Within LDA, a two-dimensional crystal of Al5GaSe4S2 is found to have an energy of mixing from Ga3Se2S and Al3Se2S as such sheets of -0.883 meV/atom.